GaAs, O–Mg complex (OAs–MgGa), charge 0, Cs symmetry | RPBE at r2SCAN's lattice | ⟨d(O–Ga)⟩ (defect O, 2 neighbors, 64-site cell, 1 k-point): 2.000 Å | length of the Mg–O bond at the defect center in a supercell of 64 lattice sites with single-k-point sampling: 2.009 Å